First-principles data

Q: What does DFT (r2SCAN) give for trigonal Ir1 Pd12 Pt3 Sb16 (#164)?
A: The compression modulus is 121 GPa.

Task: estimate the DFT (r2SCAN) result for AlP (P63cm).
Answer: theoretical energy gap 2.02 eV
Measurements on AlP (F-43m) find a band gap of 2.45 eV (300 K).

Task: estimate the DFT (r2SCAN) result for orthorhombic In2 Pt3 (#51).
Answer: V/N 18.5 Å^3/atom

Task: estimate the r2SCANh result for tetragonal B8 Cu16 Ga7 S32 Tl1 (#81).
Answer: E_f -0.58 eV atom⁻¹

Q: What does DFT (r2SCAN) give for rhombohedral Ca1 Co1 O6 Zr2 (#148) (remark: the magnetic order is undecided)?
A: The magnetization M is 0.30 μB/atom.

Task: estimate the DFT (PBEsol) result for tetragonal Ba1 Ga1 O3 Sc1 Sn1 Sr1 (#129).
Answer: E_f -2.31 eV atom⁻¹

Task: estimate the DFT (r2SCAN) result for tetragonal Fe3 Ni4 Zn1 (#123).
Answer: surface energy weighted by Wulff facet area fractions 2.18 J m-2, area fraction of the dominant facet family in the Wulff shape 50 %, particle flatness (Wulff model) 1, crystal elongation from the Wulff construction 1.02, degree of sphericity of the equilibrium crystal habit 0.95 and E_f of a 5 nm nanoparticle 0.089 eV atom⁻¹

Task: estimate the DFT (r2SCAN) result for Ti3GeSi2 (Pnma).
Answer: mass density 4.99 g/cm3, formation energy ΔEcp relative to the most competing phases 19 meV atom⁻¹, cohesive energy (E_coh) 5.28 eV atom⁻¹ and electronic DOS g(EF) 0.22 per eV per atom